Within GGA-PBE, a sheet of ZrTe2 is found to have a work function Φ of 4.9 eV.
monoclinic PtNiSi$_{2}$ (space group Cc) was studied in GGA-PBEsol (remark: doubtful: it includes the strain energy of another functional's geometry), where its energy relative to the ordered Pmc21 structure equals 5.106 meV atom⁻¹.